Q: What does HSE06-D3(BJ)//r2SCAN+rVV10 give for the etch reaction HfF4(s) + 3 CH4(g) → HfF(CH3)3(g) + 3 HF(g) of periodic bulk crystal of HfF₄ [C2/c] (remark: only r2SCAN+rVV10 has a lab check's verdict)?
A: The energy change of the overall reaction per etched atom is 9.24 eV.

Task: estimate the HSE06-D3(BJ)//r2SCAN+rVV10 result for the etch reaction AlF3(s) + 2 pyridine(g) → AlF3(py)2(g) (py = pyridine) of periodic bulk crystal of AlF₃ [R-3c] (remark: only r2SCAN+rVV10 has a lab check's verdict).
Answer: energy change of the overall reaction per etched atom 0.40 eV

Task: estimate the r2SCAN+rVV10 result for the reaction Al* + 3 F* + 2 Zn(C2H5)2(g) → Al vacancy + AlF(C2H5)2(g) + 2 ZnF(C2H5)(g) at a top Al atom (originally bonded to 3 O and 3 F) on fluorinated α-Al₂O₃(0001) with 15.3 F/nm² (1.37 nm² surface cell) (remark: this method missed its lab check on which materials etch).
Answer: energy change of the overall reaction per etched atom 6.23 eV

Q: What does HSE06-D3(BJ)//r2SCAN+rVV10 give for the reaction Hf* + 4 F* + Sn(acac)2(g) → Hf vacancy + HfF3(acac)(g) + SnF(acac)(g) at a top Hf atom (originally bonded to already come out onto the surface, 6.3 Å from its site, and has 6 F) on fluorinated monoclinic HfO2(-111), with 18.3 F per nm² (in a rebuilt form of the surface, 1.31 nm² cell) (remark: r2SCAN+rVV10 missed its lab check on which materials etch; the surface has many rebuilt forms, and lower ones may exist; the surface is metastable, as it has a lower form)?
A: The energy change of the overall reaction per etched atom is 2.12 eV.